Simulation summary

[DD-PBE0 on HSE06 geometries] monoclinic ZrO2 (P2_1/c, no. 14), complex formed by zirconium-site tantalum and oxygen-site chlorine (Ta_Zr–Cl_O), charge +1, spin 1/2, on the O site with 3 Zr at a mean 2.09 Å, about C1 symmetry, nucleus: Zr with 7 O at 2.05 to 2.26 Å, 3.49 Å from the atom with the most spin (remark: not checked against measurements): quadrupole interaction constant eQV_zz/h for zirconium-91 = -22.0 MHz